DFT results

Calculations on a neutral Ga vacancy (site 3 of 4) in InGa2As3 (P1) (24-atom cell, from the pure elements) with DFT-PBE (remark: doubtful: it includes the strain energy of another functional's geometry) yield a ΔEf of 2.32 eV.
Calculations on neutral thorium on the yttrium site in YTh₃ (Pm3̄m, no. 221) (32-atom cell, Th-rich growth conditions) with DFT-PBEsol yield a ΔEf of -0.01 eV.
With revTPSS, we obtain for a neutral indium vacancy (site 1 of 3) in In₇PAs₆ (R3, no. 146) (pure-element reservoirs, 28-atom supercell) (remark: doubtful: it includes the strain energy of another functional's geometry) a ΔEf of 3.38 eV.
Calculations on the neutral silicon self-interstitial in SiO₂ (silica) (C2, no. 5) (24-atom cell, O-rich growth conditions) with DFT-r2SCAN (remark: doubtful: it includes the strain energy of another functional's geometry) yield a ΔEf of 12.57 eV.